DFT results

U2PaTl2Se6 (C2/m) by r2SCAN+rVV10 => effective density of states for holes at T = 300 K 1.5e+21 per cm³, E(VB) − E(VB−1) in the spin channel of the valence-band maximum 0.00 eV, energy separation between the spin-up and spin-down valence-band maxima 1.49 eV
Ba2Cu7(AsO4)6 (P-1) by DFT (r2SCAN) => energy above the convex hull 4 meV/atom, cohesive energy Ec 4.40 eV/atom, density 5.13 g cm⁻³
C11H18BNO5 (P2_1) by r2SCAN+rVV10 => mean atoms-in-molecules (AIM) basin volume for C 9.7 Å3, mean atoms-in-molecules (AIM) basin volume for H 5.1 Å3, mean atoms-in-molecules (AIM) basin volume for B 2.1 Å3, mean atoms-in-molecules (AIM) basin volume for O 17.9 Å3, mean atoms-in-molecules (AIM) basin volume for N 9.9 Å3
FeNa5Cl8 (Cmmm) by r2SCAN+U+rVV10 => largest on-site spin moment (sphere-integrated) 4.09 Bohr magnetons